Calculated properties

With r2SCAN, from the Fermi surface, we obtain for the lithium manganese phosphide Li2MnP2 (space group #122) a ⟨ωp⟩ of 2.09 eV. Calculations on TaK4Se4F (space group #215) with r2SCAN yield a crystallographic density Dx of 3.39 g/cm³, a decomposition energy (negative if stable) of 35 meV per atom and an atomization energy per atom of 3.85 eV per atom. With r2SCAN+rVV10, we obtain for the sodium lithium sulfide NaLiS (space group #129) a formation energy of -1.4 eV per atom. Calculations on RbHgCO3F (space group #187) with DD-r2SCANH with spin-orbit coupling yield an energy by which the lowest direct gap exceeds the band gap with the DD-r2SCANH functional of 0.29 eV.